With LDA, we obtain for CaAgO₂ (C2/m) a calculated VBM–CBM gap of 0.0 eV.
With HSE06, we obtain for LaYO₃ (lanthanum yttriate) (P3m1) ((0001) biaxial strain, ε = -0.75%) a calculated smallest direct gap of 5.957 eV.
With PET-OMat-S (machine-learned potential), we obtain for HgIn₂PbBr₄ (C2/m) (remark: without LO-TO splitting) an ω_max(Γ) of 118 cm⁻¹.
With HSEsol, we obtain for La₃CuN₃ (P4/mmm) a near-Fermi-level density of states (DOS, window half-width ≈ 0.2 eV) of 0.182 states/eV per atom.
With PBEsol, we obtain for CdHg2Te3 (P3m1) a cell volume per atom of 34 Å3/atom.
With r²SCAN, we obtain for CaPbN2 (I-42d) a m_e* of 0.26 m_0.
Calculations on Al2SnSe (I-42d) (+1% biaxial strain in the (110) plane) with evGW0@r2SCAN yield a calculated smallest direct gap of 1.767 eV.
Calculations on CrPb₄ (Im3̄m) with PBEsol (remark: not the ground state; without LO-TO splitting) yield an ω_max(Γ) of 184 cm⁻¹.